Calculated properties

formula; symmetry; system; theory; remark; result
Si2Cl6* → SiCl2SiCl3* + Cl* on Si-terminated CoSi2(111) with 3.4 Cp nm⁻² preadsorbed; -; slab cell with a surface area of 1.49 nm²; harmonic transition-state theory on optB88-vdW//rev-vdW-DF2; "the same calculation in rev-vdW-DF2 missed its lab check on clean surfaces' barriers; the surface itself rearranges; the search may have missed a lower arrangement of the layer; the barrier may be too low, as DFT didn't follow the whole path; may be too fast, as any rise to the separated fragments isn't counted"; "200 °C forward rate constant, log10(k/s⁻¹) -0.2; 300 °C forward rate constant, log10(k/s⁻¹) 2.2; 400 °C forward rate constant, log10(k/s⁻¹) 3.8; decadic logarithm of the reactive sticking coefficient at 300 °C in the absence of blocking by the layer -8.5"
rutile germanium dioxide; P42/mnm; Si–N defect pair (Si_Ge–N_O), charge 0, spin 1/2, about C2v symmetry, nucleus: Si with 5 O at 1.80 to 1.81 Å and 1 N at 1.89 Å, part of the defect, 1.89 Å from the atom with the most spin; DFT-HSE06; -; "atomic spin population (Voronoi partitioning) -0.008 electrons; s-orbital spin population in the atom's PAW sphere -0.003 electrons; l = 1 component of the spin population in the atom's PAW sphere -0.007 electrons; d-projected spin magnetization within the atom's PAW sphere -0.002 electrons"
baddeleyite-type hafnium oxide; -; Pb at the Hf position (Pb_Hf), charge +1, spin 1/2, about C1 symmetry, nucleus: Hf with 7 O at 2.04 to 2.22 Å, 2.17 Å from the atom with the most spin; PBEsol on HSE06 geometries; the isotropic part lacks core polarization; "A_iso(¹⁷⁷Hf) -10.7 MHz; ¹⁷⁷Hf anisotropic hyperfine parameter b (A∥ = a + 2b) -0.28 MHz"
bixbyite In2O3; Ia-3; N on O's site, net spin 1 μB at charge +2 and 0 μB at charge +1; DFT-HSE06; "one charge is never the lowest (negative U); such energies were too low in their lab check"; E_abs for electron photoemission to the conduction band from q = +1 (vertical) 2.27 eV